{"formula": "monoclinic Ca2O6ScTa", "sg": "P2_1/m", "case": "temp. 600 K", "xc": "r2SCAN meta-GGA", "lattice contribution to the thermal conductivity along a within one grain of size 100 nm [W/m-K]": 2.1, "intragrain lattice thermal conductivity along b for a grain size of 100 nm [W/m-K]": 2.6, "phonon thermal conductivity in the c direction inside one 100 nm grain [W/m-K]": 2.0}
{"formula": "VB4O7", "sg": "Cmcm", "xc": "r2SCAN+U", "averaged V self-IFC [N/m]": 247, "averaged B self-IFC [N/m]": 489, "averaged O self-IFC [N/m]": 423}
{"formula": "orthorhombic GeNV3", "sg": "Cmcm", "xc": "r2SCAN meta-GGA", "remark": "has imaginary modes; without LO-TO splitting", "highest optical phonon frequency at Γ [1/cm]": 667}
{"formula": "SrMg5Bi4", "sg": "P-3m1", "case": "at 300 K", "xc": "r2SCAN+rVV10", "cubic force at classical thermal amplitudes (% of harmonic)": 24, "Γ_4ph as a percentage of Γ_total for heat-carrying phonons": 16, "Wigner coherence term as a percentage of total κ_L": 10}
{"formula": "rhombohedral Ba3Lu4O9", "sg": "R32", "xc": "r2SCAN meta-GGA", "Lu–O nearest-neighbor distance [Å]": 2.16, "Ba–O nearest-neighbor distance [Å]": 2.70}
{"formula": "monoclinic O9Ti3V2", "sg": "C2/c", "xc": "r2SCAN+U", "vibrational free energy at 50 K [meV atom⁻¹]": 72, "vibrational free energy at 100 K [meV atom⁻¹]": 71, "vibrational free energy at 200 K [meV atom⁻¹]": 65, "vibrational free energy at 298 K [meV atom⁻¹]": 52, "vibrational free energy at 600 K [meV atom⁻¹]": -22, "vibrational free energy at 1000 K [meV atom⁻¹]": -175}
{"formula": "Ba2Mg2B2TeO10", "sg": "Cmce", "xc": "r2SCAN meta-GGA", "vibrational free energy at 50 K [meV atom⁻¹]": 83, "vibrational free energy at 100 K [meV atom⁻¹]": 81, "vibrational free energy at 200 K [meV atom⁻¹]": 73, "vibrational free energy at 298 K [meV atom⁻¹]": 57, "vibrational free energy at 600 K [meV atom⁻¹]": -23, "vibrational free energy at 1000 K [meV atom⁻¹]": -181}
{"formula": "tetragonal GeS4Zn2", "sg": "I-42m", "xc": "r2SCAN meta-GGA", "remark": "without LO-TO splitting", "highest optical phonon frequency at Γ [1/cm]": 392}